Calculated properties

1. tetragonal barium hydride iodide (001) deposited on cubic germanium(111): r2SCAN+rVV10 work per unit area to separate the interface into two free surfaces 0.476 J/m^2, shortest interatomic distance across the interface 2.84 angstrom, interfacial dipole energy -0.596 eV
2. cubic RuGe(100)/tetragonal zinc diphosphide (001): r2SCAN+rVV10 with HSE06 band edges valence-band edge of RuGe above that of ZnP₂ 1.01 eV, conduction-band edge of RuGe above that of ZnP₂ -0.565 eV
3. rock-salt niobium nitride (100)/wurtz-stannite Cu₂MgSiSe₄(010) interface: r2SCAN+rVV10 with HSE06 band edges (remark: this method failed a lab check: a barrier's change between two metals on one substrate) φBn 0.410 eV, φBp 1.71 eV
4. NbTaTe₄ in P1, triclinic: r2SCAN+rVV10 elastic shear modulus 26 GPa, Young's modulus 65 GPa
5. Pm-3m BaZrO3(110) on F-43m CdS(110): r2SCAN+rVV10 work per unit area to separate the interface into two free surfaces 1.16 J/m^2, shortest interatomic distance across the interface 2.39 angstrom, interfacial dipole energy -0.830 eV
6. hexagonal boron nitride (0001) deposited on trigonal tin diselenide (0001): r2SCAN+rVV10 work per unit area to separate the interface into two free surfaces 0.298 J/m^2, shortest interatomic distance across the interface 3.40 angstrom, interfacial dipole energy -0.247 eV
7. amorphous Al₀.₈Sc₀.₂O₀.₉₁N₀.₃₉ on gallium nitride: r2SCAN with hybrid band edges (remark: a learned potential made the glass) ΔEv (hole barrier) 0.466 eV
8. cubic boron arsenide (111)B/rhombohedral RbLuS₂(0001): r2SCAN+rVV10 with HSE06 band edges valence-band edge of BAs above that of RbLuS₂ 0.463 eV, conduction-band edge of BAs above that of RbLuS₂ -1.02 eV
9. P3121 Se(10-10) on I-42d CuBS2(103): r2SCAN+rVV10 with HSE06 band edges valence-band edge of Se above that of CuBS₂ 0.0777 eV, conduction-band edge of Se above that of CuBS₂ -1.08 eV
10. In₀.₅Ga₀.₅P–In₀.₅Al₀.₂₅Ga₀.₂₅P heterointerface, strained to GaAs (001): HSE06 + spin-orbit coupling conduction-band edge of In₀.₅Al₀.₂₅Ga₀.₂₅P above that of In₀.₅Ga₀.₅P 0.139 eV, valence-band edge of In₀.₅Ga₀.₅P above that of In₀.₅Al₀.₂₅Ga₀.₂₅P 0.122 eV, calculated band gap Eg of In₀.₅Ga₀.₅P 1.94 eV, calculated band gap Eg of In₀.₅Al₀.₂₅Ga₀.₂₅P 2.20 eV
11. zirconium/silicon(111): r2SCAN meta-GGA interfacial energy per unit area (γ_int) -1.34 J/m^2
12. silicon carbide (110) [F-43m] deposited on cubic potassium selenide (110): r2SCAN+rVV10 work per unit area to separate the interface into two free surfaces 0.937 J/m^2, shortest interatomic distance across the interface 2.41 angstrom, interfacial dipole energy 2.58 eV